reaction RhO(cod)* → RhO* + cod* on Rh(211), cod: 1,5-cyclooctadiene by rev-vdW-DF2 (remark: this method puts whole depositions too far uphill) → ΔE_r (each adsorbed species calculated separately) -0.38 eV
monoclinic HfO2(-111) hydroxylated to 2.3 bridged and 2.3 terminal OH groups/nm², Hf atom (in C9H21HfO3; bonded to 3 O, and to 2 O of the surface) of the adsorbed product of the step O-H* + Hf(OiPr)4 → O-Hf(OiPr)3* + iPrOH, coverage 0.76 per nm² by PBEsol ΔSCF on r2SCAN+rVV10 geometries (remark: not checked against measurements; the product may have lower forms; less sure for a transition metal in a compound) → core-level Hf 4f7/2 binding-energy shift (relative to Hf bonded to 4 O in gaseous Hf(OiPr)4) 0.01 eV
monoclinic (P21/c) Hf0.5Zr0.5O2 with Al on 3.12% of the cation sites, Y on 3.12% of the cation sites and compensating vacancies on 1.56% of the O sites, stress-free, one quasi-random Hf15Zr15AlYO63 cell by DFT (r2SCAN) → average low-frequency dielectric constant at constant strain 18.8, lowest principal clamped static permittivity ε^S 16.0, ε_2^S (static, ε_1^S ≤ ε_2^S ≤ ε_3^S, principal values) 19.8, maximum principal value of the clamped static dielectric tensor (constant strain) 20.6
clean ruthenium (0001) surface, reaction Hf(NMe2)4 → C8H23HfN4* + H* (by C-H scission; Hf(NMe2)4 = tetrakis(dimethylamido)hafnium) at a full inhibitor layer of chlorotrimethylsilane (bound by SiMe3Cl → SiC3H8Cl* + ½ H2; 1.9 per nm²), 1.57 nm² cell by r2SCAN+rVV10 (remark: an unconfirmed saddle; other bonds change too; the inhibitors move aside, over an unknown barrier) → Bader charge on the reacting Ru atom in the transition state 0.08 e, Bader charge on the reacting C atom in the transition state 0.17 e, Bader charge on the reacting H atom in the transition state -0.05 e
gas-phase reaction AlH2(CH3) → AlH(CH2) + H2 by ωB97M(2)//PBE0-D3(BJ) (remark: not checked against measurements) → reaction enthalpy at 298 K 277.1 kJ mol⁻¹
cadmium telluride (CdTe) (space group F-43m), mode I cleavage on (111), cut between atomic planes 2.84 Å apart, with Cd outermost on one side and Te on the other by HSE06 on r2SCAN geometries (remark: not checked against measurements; may depend on the slab's thickness) → work of cleavage into two relaxed (1×1) surfaces 1.501 J m-2
gas-phase silyl group transfer between SiH(CH3)3 and Si2H6 producing CH3SiH(CH3)SiH3 and SiH3CH3 by ωB97M-V//ωB97X-D3(BJ) (remark: not checked against measurements) → enthalpy of the singlet transition state relative to the separated reactants at 298 K 344.2 kJ mol⁻¹
formation of AlH2* and Me-amd* from AlH2(Me-amd)* on the Al3Sc(111) surface terminated by aluminum and scandium, Me-amd: N,N'-dimethylacetamidinate by optB88-vdW//rev-vdW-DF2 (remark: this method puts whole depositions too far uphill) → ΔE_r (each adsorbed species calculated separately) -0.43 eV
low-density amorphous structure of InGaZnO4 at 4.75 grams per cubic centimetre, In atom (neighbours O at 2.02, 2.12 and 2.14 Å; H at 1.75 Å; nearest metal Zn at 2.97 Å; 1.75 Å from the defect) at an O vacancy holding one H (charge +1; as H on metal; the missing O was bonded to 2 In and 1 Zn; nearest metals In at 2.1 Å, Zn at 2.5 Å, In at 2.6 Å, Zn at 2.9 Å and Zn at 3.7 Å) by HSE06 on r2SCAN geometries (remark: such values missed their lab check, which had only other elements; a learned potential made the glass) → ¹¹⁵In NMR quadrupolar coupling parameter C_Q -423 MHz, asymmetry η_Q of the quadrupole coupling tensor 0.36
C migration (inward) at PtSi(011) (Si termination), axes b < a < c, 1.3 C atoms/nm², from its most stable site up to 2.37 Å deep to that 2.37 to 4.73 Å deep by BEEF-vdW + harmonic transition-state theory on rescaled rev-vdW-DF2 geometries and vibrations (remark: not checked against measurements; a host atom moved far off its site) → decimal logarithm of the rate constant k in reciprocal seconds at 200 °C 4.7, decimal logarithm of the rate constant k in reciprocal seconds at 300 °C 6.1, decimal logarithm of the rate constant k in reciprocal seconds at 400 °C 7.2
α-quartz silica (space group P3_221), B–H complex (B_Si–H_i), charge 0, C1 symmetry, local vibrational mode: the highest of 7, mainly a stretch of O-H by HSE06 at r2SCAN's lattice → harmonic vibrational frequency 3783 cm⁻¹
bare Cu(111), bis(cyclopentadienyl)cobalt adsorbed on a full inhibitor layer of acetic acid (bound by AcOH → C2H3O2* + ½ H2; 6.7 per nm²), less one molecule per cell,, 1.48 nm² cell by rev-vdW-DF2//r2SCAN+rVV10 (remark: not checked against measurements) → molecular adsorption energy (negative if bound) -0.70 eV
wurtzite ZnO with In on 12.5% of the cation sites and compensating vacancies on 6.25% of the cation sites, stress-free, one quasi-random Zn39In6O48 cell by DFT (r2SCAN) (remark: not checked against measurements) → basal-plane static dielectric constant at fixed strain 9.21, κ_33 (static, fixed strain) 11.28
gaseous PCl5, name: phosphorus pentachloride by ωB97M-V without VV10//ωB97X-D3(BJ) → permanent dipole moment 0.00 D, static electronic polarizability (α_xx + α_yy + α_zz)/3 14.3 Å³
bare TiN(100), tetrakis(dimethylamido)hafnium adsorbed on a full inhibitor layer of acetic acid (bound by AcOH → C2H3O2* + ½ H2; 5.6 per nm²), 1.78 nm² cell by r2SCAN+rVV10 (remark: its electronic state is in doubt) → nearest-neighbor distance from the molecule's N to inhibitor H 2.61 Å, Δz of the precursor's Hf from the undisturbed layer's top heavy atom, positive above it 3.4 Å, net Bader charge of the adsorbed molecule 0.02 e
free-standing (110)-oriented anatase TiO2 film (I41/amd, 13 cation layers thick), bare by r2SCAN+rVV10 (remark: not checked against measurements) → interlayer spacing between cation layers 1 and 2 (numbered from the surface, averaged over both faces) 0.779 Å, interlayer spacing between cation layers 2 and 3 (numbered from the surface, averaged over both faces) 1.657 Å, interlayer spacing between cation layers 3 and 4 (numbered from the surface, averaged over both faces) 1.147 Å, interlayer spacing between cation layers 4 and 5 (numbered from the surface, averaged over both faces) 1.449 Å, interlayer spacing between cation layers 5 and 6 (numbered from the surface, averaged over both faces) 1.275 Å, interlayer spacing between cation layers 6 and 7 (numbered from the surface, averaged over both faces) 1.353 Å